PbSn₂ZnSe₃S (P1, triclinic)
functional: BEEF-vdW
remark: doubtful: it includes the strain energy of another functional's geometry
ΔE_mix vs. Cm PbSn₂ZnS₄ and Cm PbSn₂ZnSe₄: 6.170 meV/atom

Sn2SiGe3 (P1), neutral Sn vacancy (next to 3 Ge and 1 Sn), 24-atom cell
functional: HSE
calculated highest occupied to lowest unoccupied eigenvalue gap: 0.000 eV